Simulation summary

[r²SCAN with HSE06 band edges] GaInZnO4 in R3m, Re substituting for Ga (remark: an unsure finite-size correction; such peaks were too low in GaN): luminescence band maximum for radiative capture of an electron by the defect with charge +3 = 1.09 eV